First-principles data

At the r²SCAN level, Cs2ThBr2I4 (C2/m, #12) shows a lattice parameter a of 14.10 angstrom, a lattice parameter b of 8.595 angstrom, a cell length c of 6.943 angstrom, a density of 4.625 g/cc, an average nearest-neighbor distance ⟨d_NN⟩ of 3.145 angstrom and a lattice angle β of the conventional cell of 96.06 deg.
According to PET-OMAD-S (machine-learned potential), InPtPd2 (P4/mmm, #123) has an average volume per atom of 16 Å3/atom.
At the optB86b-vdW level, Sc2As (P4/nmm, #129) shows a DOS within ~0.2 eV of E_F of 0.794 states/eV per atom.
According to HSE, SrNiGeN (P4/nmm, #129) has a theoretical VBM–CBM gap of 0.0 eV.
At the r²SCAN level, RaSrPd2O6 (P3m1, #156) shows a max. Γ phonon freq. (computed cell) of 617.0 cm⁻¹.
According to HISS+SOC, BaPtSi3 (I4mm, #107) has a DOS within ~0.2 eV of E_F of 0.268 states/eV per atom.
At the PET-OMAD-S (machine-learned potential) level, TaPd (P4/nmm, #129) (remark: without LO-TO splitting) shows a top zone-centre optical mode of 194 cm⁻¹.
According to LDA (VWN), RhIr2 (P-3m1) has a DOS within ~0.2 eV of E_F of 0.997 states/eV per atom and a Fermi-surface average of v_F of 6.247 10⁵ m/s.
At the GGA-PBEsol level, CaBi2O6 (P-31m) (-1% biaxial strain in the (0001) plane) shows an elastic strain energy of 2.094 meV atom⁻¹ and an avg. in-plane stress (+ = tension) of -2.296 GPa.
According to HSE, SrMnCuP2 (I-4m2, #119) (remark: not the ground state; doubtful) has an E_f of -0.7 eV per atom.
According to SOGGA, MnP-type NiSi (Pnma) (+0.75% uniaxial strain along [010]) has a DOS within ~0.2 eV of E_F of 0.247 states/eV per atom, an elastic strain energy of 0.224 meV atom⁻¹ and a uniaxial stress σ (positive in tension) of 0.888 GPa.
At the HSE level, In3AsS3 (Cm) shows an E_f of -0.6 eV per atom.